{"formula": "wurtzite indium monoarsenide", "case": "under +4.5% shear between [0001] and [1-100]", "xc": "r²SCAN0", "energy relative to the unstrained cell [meV/atom]": 4.921, "shear stress [GPa]": 1.272}
{"formula": "Ca2TeF2", "sg": "P-3m1, #164", "case": "ε_biax = -0.5% in the (11-20) plane", "xc": "r²SCAN+SOC", "energy relative to the unstrained cell [meV/atom]": 0.341, "mean in-plane stress, positive in tension [GPa]": -0.526}
{"formula": "MoSnS4", "case": "nanosheet, +0.8% in-plane biaxial strain", "xc": "PET-MAD-S 1.6 (machine-learned potential)", "energy relative to the unstrained cell [meV/atom]": 1.488, "mean in-plane stress, positive in tension [N/m]": 0.851}
{"formula": "TiCo", "sg": "Pm-3m", "case": "-3.6% uniaxial strain along [111], other dimensions held", "xc": "MEAM (force field)", "energy relative to the unstrained cell [meV/atom]": 18.84, "uniaxial stress, positive in tension [GPa]": -14.04}